Calculated properties

RPBE ΔSCF on r²SCAN+rVV10 geometries gives a surface Ni atom (bonded to 4 Si, and to Si of the adsorbate; level with the adsorbate-free surface's top heavy atom) beside reacted SiF2 (split into FSi (on Ni and Si) and F (on Si)) on bare NiSi(010), in the setting Pnma, whose b is the shortest axis (coverage 0.89 per nm²) (remark: its lab check passed, but had no case like this; the thin slab distorts; the surface is metastable, as it has a lower form; other products may be lower) a ΔBE(Ni 2p3/2) vs. the substrate peak of -0.37 eV.